CaAu$_2$ZnAl [I$\bar{4}$m2] | r2SCAN | real part of the dielectric constant at a wavelength of 633 nm -19 | imaginary permittivity ε″ at 633 nm 13